Simulation summary

According to MS1, Ti2As in I4/mmm has a calculated band gap of 0.00 eV.
At the SevenNet-0 (machine-learned potential) level, ZnRuPt3 in P2/m (1 + 1 superlattice) shows a shear modulus (Hill average) of 36.99 GPa, a Young's modulus (Hill average) of 104.6 GPa, a Poisson's ratio (Hill average) of 0.414, a longitudinal speed of sound in a polycrystal of 3.893 km/s, a transverse speed of sound in a polycrystal of 1.493 km/s and an elastic Debye temperature of 204.2 K.